Calculated properties

- a-InGaZnO4 (cooling rate 270 K/ps), Ga atom (bonded to 5 O; 2.57 Å from the defect) at interstitial H (charge -1; as a hydroxyl; nearest metals Ga at 2.5 Å, Ga at 2.6 Å, Zn at 2.6 Å, In at 2.7 Å and Ga at 2.8 Å): LAK on r2SCAN geometries (remark: such values missed their lab check; a learned potential made the glass; it may ionize in a larger cell; metals trap two of the electrons, and in HSE06 such forms are almost never as stable as charge +1; includes a lasting rearrangement of the glass) C_Q (e²qQ/h) of ⁷¹Ga 28.0 MHz
- α-cristobalite SiO2(101) with 4.9 single silanols per nm², C atom (in C2H6AlO3; bonded to 3 H and Al) of the adsorbed product of the step O-AlMe2* + O3 → O-AlMe(CH2-OOOH)* (earlier: AlMe3 monomer binds at O-H and loses Me as CH4), coverage 0.61 per nm²: PBEsol ΔSCF on r2SCAN+rVV10 geometries (remark: not checked against measurements; the product may have lower forms) shift in C 1s binding energy from that of C bonded to 3 H and Al in gaseous trimethylaluminum (TMA) -0.10 eV
- reaction Mo(PhEt)2* → Mo(cyclo[C(CHCH3)CHCHCHCHCH])(PhEt)* + H* on Mo(110) precovered with 9.1 O per nm², 1.75 nm² cell, PhEt: ethylbenzene: harmonic transition-state theory on rev-vdW-DF2 (remark: this method missed its lab check on clean surfaces' barriers; any barrier to entering the layer is left out) log10 of the reactive sticking coefficient at 300 °C, neglecting site blocking by the layer 0.0
- clean silicon (001) surface with a 2×1 reconstruction, reaction SiH3CH3(g) → SiH2CH3* + H* (dissociative adsorption) at facing atoms of two dimer rows (bare Si and bare Si), 2.36 nm² cell: HSE06-D3(BJ)//r2SCAN+rVV10 (remark: r2SCAN+rVV10 missed its lab check on barriers; a lower path may exist; a state with two lone dangling bonds may have a lower, spin-polarized form) activation energy from the adsorbed state -0.04 eV, transition state energy with respect to the isolated reactants -0.77 eV, reverse activation energy 1.38 eV, maximum uphill energy along the reaction pathway, from any state to any later one 0.00 eV
- fluorinated monoclinic HfO2(-111), with 18.3 F per nm², ligand transfer F* + SiCl4 → Cl* + SiFCl3, which hands Cl to a top Hf atom (originally bonded to 5 F and 3 O), 1.31 nm² cell: rev-vdW-DF2//r2SCAN+rVV10 (remark: r2SCAN+rVV10 missed its lab check on barriers; other bonds change too; the product has a lower form; the starting site has a lower form; the surface is metastable, as it has a lower form) overall energy barrier, desorption included (largest energy rise from any state to any later state) 1.16 eV
- reaction of adsorbed SiN(CH3)2 with adsorbed H to give adsorbed HN(CH3)2 and adsorbed Si on the Si-terminated (111) surface of CoSi2: rev-vdW-DF2 (remark: not checked against measurements) energy of reaction with all species adsorbed separately 0.09 eV
- non-crystalline Al2O3, reaction Al-O + H2S → Al-SH + H-O of one molecule with one Al-O bond, at one 1.88 Å bond picked for a low transition state and for a low product, with the attacked Al bonded to 5 O, and the leaving O to 3 Al at angles of 94° and 131° to the bond, in the product: r2SCAN+rVV10 (remark: a learned potential made the glass; other bonds change too; the attacked bond doesn't fully break) Al(attacked)–O(leaving) distance 2.30 Å, Al–S distance (attacked atom to the molecule's S) 2.55 Å, S–H distance (S from the molecule, H the transferred atom) 2.23 Å, interatomic distance between the departing O and the migrating H 0.99 Å
- bare Ru(0001) slab, reaction Ru(EtCp)(dmpd) → C14H19Ru* + H* (by C-H scission; Ru(EtCp)(dmpd) = (2,4-dimethylpentadienyl)(ethylcyclopentadienyl)ruthenium) at a full inhibitor layer of butanethiol (bound by BuSH → C4H9S* + ½ H2; 5.7 per nm²), less one molecule per cell,, 1.57 nm² cell, gas at 10 Pa: transition-state theory on r2SCAN+rVV10 (remark: not checked against measurements; a higher saddle may lie on the way; assumes that the H is carried off; with estimated vibrations) common logarithm of the net per-site reaction rate in s⁻¹ at 150 °C, competition from other reactions ignored -20.7, common logarithm of the net per-site reaction rate in s⁻¹ at 250 °C, competition from other reactions ignored -17.0, common logarithm of the net per-site reaction rate in s⁻¹ at 350 °C, competition from other reactions ignored -14.4
- conversion of adsorbed CH3CC and adsorbed oxygen into adsorbed CH2CC and adsorbed OH on W(110): rev-vdW-DF2 C-H bond length in the transition state (breaking bond) 1.50 Å, length of the forming H-O bond in the transition state 1.18 Å, imaginary frequency of the transition state (magnitude, rigid slab) 1206 cm⁻¹, net adsorbate charge at the transition state from Bader analysis -2.26 e, zero-point energy contribution to the forward activation barrier -0.15 eV
- sinoite (Si2N2O), H_i, charge 0, spin 1/2, about Cs symmetry, nucleus: O with 2 Si at 1.62 Å, 2.34 Å from the atom with the most spin: r2SCAN on HSE06 geometries (remark: this charge is never the stable one) CQ(¹⁷O) -5.16 MHz, spin density integrated over the atom's Voronoi cell 0.033 electrons
- TiF2⁺ formation from gas-phase TiHF2 (e⁻ + TiHF2 → TiF2⁺ + H + 2e⁻): B2GP-PLYP-D3(BJ)//ωB97X-D3(BJ) (remark: not checked against measurements) 0 K thermochemical limit for the reaction 10.57 eV
- AlN(10-10) with coadsorbed NH2 and H, one on each first-layer Al and N atom, respectively, surface N atom (bonded to 3 H and Al; donating an H bond to Cl, donating an H bond to N; 0.1 Å above the adsorbate-free surface's top heavy atom) beside reacted HCl (split into Cl (with no bond to the surface) and H (on N)), coverage 1.08 per nm²: r2SCAN on r2SCAN+rVV10 geometries (remark: other products may be lower) atoms-in-molecules (AIM) charge on N in the ground state -1.51 e, atoms-in-molecules (AIM) charge on N with the core vacancy present and its charge counted -1.43 e
- acac* + CH3OH* → Hacac* + CH3O* on Rh(211), Hacac: acetylacetone (enol), acac: acetylacetonate: optB88-vdW//rev-vdW-DF2 (remark: the same calculation in rev-vdW-DF2 missed its lab check) reaction barrier referenced to the separately adsorbed reactants 0.33 eV
- CO2 adsorbed on the Al/Rh termination of RhAl(110): detailed balance with unit sticking on optB88-vdW//rev-vdW-DF2 (remark: the same calculation in rev-vdW-DF2 missed its lab check on binding energies) base-10 logarithm of the desorption rate constant in s⁻¹ at 200 °C 10.6, base-10 logarithm of the desorption rate constant in s⁻¹ at 300 °C 11.6, base-10 logarithm of the desorption rate constant in s⁻¹ at 400 °C 12.2
- Al [Fm-3m], freestanding 0.69-nm-thick (111)-oriented thin film, 3 atomic layers, with 7.3 F atoms/nm² adsorbed in an ordered layer on the top face, 300 K, current along [1-21]: PBEsol on rescaled r2SCAN geometries (remark: not checked against measurements; partly reconstructed from the ideal cut) conductance per unit width in the ballistic limit (Fermi energy shifted by -0.2 eV) 12.6 G₀/nm, conductance per unit width in the ballistic limit (Fermi energy shifted by -0.1 eV) 13.1 G₀/nm, conductance per unit width in the ballistic limit (Fermi energy shifted by +0.1 eV) 14.1 G₀/nm, conductance per unit width in the ballistic limit (Fermi energy shifted by +0.2 eV) 14.4 G₀/nm
- bimolecular gas-phase abstraction step H + TaBr5 → TaBr4 + HBr: CCSD(T)//ωB97X-D3(BJ) (remark: the same calculation in ωB97M-V missed its lab check on transition metals' reaction enthalpies; strong spin-orbit coupling is left out) ΔrH(298 K) -91.4 kJ/mol
- amorphous In-Ga-Zn-O (In:Ga:Zn = 1:1:2), O atom (bonded to 1 Ga and 2 Zn; 3.94 Å from the defect) at an O vacancy holding one H (charge +1; as H on metal; the missing O was bonded to 1 In, 1 Ga and 1 Zn; nearest metals Ga at 1.6 Å, In at 2.1 Å, Zn at 2.4 Å, Zn at 3.2 Å and Zn at 3.3 Å): r2SCAN (remark: such values missed their lab check; a learned potential made the glass) C_Q(¹⁷O) 4.35 MHz, ηQ 0.15
- gaseous NbO(NH2)2, name: diamidooxoniobium: ωB97M-V without VV10//ωB97X-D3(BJ) total dipole moment 3.76 D
- H interstitial in an amorphous Ga-Zn mixed oxide (Ga:Zn = 5:1 by moles of metal), mean over sites: HSE06 (relaxed in HSE06) + transition-state theory with r2SCAN prefactors (remark: a learned potential made the glass; not checked against measurements) log10 k_hop(100 °C) in s⁻¹, minimum-Ea H migration between metal cations, defect charge -1 2.3, log10 k_hop(250 °C) in s⁻¹, minimum-Ea H migration between metal cations, defect charge -1 5.4, log10 k_hop(400 °C) in s⁻¹, minimum-Ea H migration between metal cations, defect charge -1 7.1
- CF2CFCF2⁻ formation by electron attachment to gas-phase C3F6 with loss of a neutral fluorine atom, parent molecule: hexafluoropropene: CCSD(T)//ωB97X-D3(BJ) (remark: not checked against measurements) 0 K thermochemical limit for the reaction 3.61 eV
- β-Si3N4(0001) with 6.0 NH2 and 6.0 NH per nm², band of the N-H stretch of NH bonded to Mo and N (mixed with the antisymmetric N-H stretch of hydrogen-bonded NH2 bonded to N; one mode per cell) at the reacting site after the step N-MoF5* + N2H4 → N-MoF4(NHNH2)* + HF (earlier: MoF6 binds at N-H and loses F as HF; one surface proton had also moved), 1.5 nm² cell: PBEsol (remark: not checked against measurements; the product may have lower forms) absolute IR intensity A per cell (E-field perpendicular to the surface) 0.6 km/mol
- single Pt adatom on free-standing monolayer h-BN with one B monovacancy under 2% biaxial tensile strain: r2SCAN+rVV10 (remark: this method missed its lab check) E_bind at the most favourable binding site, free-atom reference, positive when bound 7.14 eV, relative energy of the permeation transition state (reference: isolated atom) -6.08 eV, E_f at the lowest-energy site (μ_Pt = bulk Pt) -1.03 eV, energy relative to bulk Pt at the transition state for passing through 0.03 eV, most favourable site energy, adatom on the perfect sheet taken as zero -5.29 eV, energy of the penetration transition state referenced to the adatom on the pristine sheet -4.23 eV
- gas-phase dissociative ionization e⁻ + NHiPr → NiPr⁺ (rearranged) + H + 2 e⁻, parent molecule: isopropylaminyl radical: CCSD(T)//ωB97X-D3(BJ) (remark: not checked against measurements) 0 K thermochemical limit for the reaction 10.13 eV
- SiC [P6_3mc], substitutional Ge on the Si site at the (4,1) stacking fault on the (0001) plane, 4H polytype, Zhdanov numbers counted towards the Si face, charge 0, relative to its hexagonal site in the bulk: r2SCAN (VASP) (remark: not checked against measurements) E_seg (cubic stacking, 0.3 Å from the fault midplane toward the cation face) 0.020 eV, site energy E_site in cubic (ABC) stacking at a distance of 2.2 Å from the central plane of the fault in the anion-face direction 0.018 eV, site energy at 2.8 Å from the fault center toward the cation face (hexagonal stacking) 0.001 eV, site energy E_site in cubic (ABC) stacking at a distance of 4.7 Å from the central plane of the fault in the anion-face direction 0.031 eV, site energy E_site in cubic (ABC) stacking at a distance of 9.8 Å from the central plane of the fault in the anion-face direction 0.034 eV